Compound & Space group & System & Method & Remark & Result & observed \\
\hline
CsNa2TaSe4 & I-42m & - & AK13 & - & mean high-frequency relative permittivity 3.461; polarization-averaged long-wavelength refractive index 1.860; double refraction (n$_e$ − n$_o$) 0.028 & - \\
C$_6$H$_4$INO & P2$_1$ & - & GAM & doubtful & mean high-frequency relative permittivity 4.482; polarization-averaged long-wavelength refractive index 2.117 & - \\
AlB$_3$N$_2$As$_2$ & Pmm2 & - & EV93 & doubtful & mean high-frequency relative permittivity 14.21; polarization-averaged long-wavelength refractive index 3.770 & - \\
TaNbN$_2$ & Imm2 & -3% (001) biaxial strain, out-of-plane dimension fixed & GGA-PBEsol & doubtful & mean high-frequency relative permittivity 21.51; polarization-averaged long-wavelength refractive index 4.638 & - \\
SrCu$_2$S$_2$ & I4/mmm & - & GGA-PBEsol & doubtful & mean high-frequency relative permittivity 9.576; polarization-averaged long-wavelength refractive index 3.095 & - \\
Mg$_2$PAs$_3$ & Cmc2$_1$ & - & GGA-PBEsol & doubtful & mean high-frequency relative permittivity 12.51; polarization-averaged long-wavelength refractive index 3.537 & - \\
SrPb2Te3 & Immm & - & EV93 & - & mean high-frequency relative permittivity 13.38; polarization-averaged long-wavelength refractive index 3.659 & - \\
MgIn2CdCl6 & R3 & - & HLE16 & - & mean high-frequency relative permittivity 3.189; polarization-averaged long-wavelength refractive index 1.786 & - \\
Tl$_2$GeClBr$_3$ & Immm & - & GGA-PBEsol & doubtful & mean high-frequency relative permittivity 9.240; absorption index k at 589 nm 0.388; refractive index at 193 nm 1.101; polarization-averaged long-wavelength refractive index 3.040 & - \\
SiO2 & I41/amd & +1% uniaxial strain along [100] & r2SCAN+D3(BJ) & - & mean high-frequency relative permittivity 1.819; polarization-averaged long-wavelength refractive index 1.349 & unstrained SiO2 (amorphous): electronic permittivity = 2.13 (293 K, square of refractive index); unstrained SiO2 (quartz): refractive index = 1.544 (white light) \\
Na$_2$Ba$_2$UO$_2$S$_4$ & P$\bar{1}$ & biaxial ε$_∥$ = +3%, (001) plane & EV93 & - & mean high-frequency relative permittivity 4.594; polarization-averaged long-wavelength refractive index 2.143 & - \\
NaPb2GaO4 & I-42m & - & GGA-PBEsol & doubtful & mean high-frequency relative permittivity 5.630; polarization-averaged long-wavelength refractive index 2.373 & - \\
CaK2I4 & C2/m & - & EV93 & - & mean high-frequency relative permittivity 3.194; polarization-averaged long-wavelength refractive index 1.787 & - \\
Sn$_3$Si$_2$GeN$_8$ & Cm & P = 2.5 GPa & GGA-PBEsol & doubtful & mean high-frequency relative permittivity 6.944; polarization-averaged long-wavelength refractive index 2.635 & - \\
Ir$_4$P$_4$Se$_3$S & R3 & - & HLE16 & - & mean high-frequency relative permittivity 16.30; polarization-averaged long-wavelength refractive index 4.038 & - \\
ZnSiO$_3$ & Ibam & ε_[001] = +1%, uniaxial & AM05 & - & mean high-frequency relative permittivity 2.672; polarization-averaged long-wavelength refractive index 1.635 & unstrained ZnSiO3 (amorphous): refractive index = 1.65 (at 589 nm) \\